{"compound": "β-magnesium silver antimonide", "method": "HSE06", "formation enthalpy [eV/atom]": -0.28}
{"compound": "tetragonal Sc3CoAu2", "space_group": "P4/mmm, #123", "method": "SevenNet-0 (machine-learned potential)", "Voigt–Reuss–Hill shear modulus [GPa]": 18.13, "modulus of elasticity (Hill average) [GPa]": 51.45, "elastic constant C11 [GPa]": 124.8, "elastic constant C12 [GPa]": 87.99, "elastic constant C13 [GPa]": 100.1, "elastic constant C33 [GPa]": 125.2}